Calculations on BiC2O3 (#12) with HSE06+D3 yield an average distance d_avg from Bi to the 5 nearest atoms of 2.285 Å.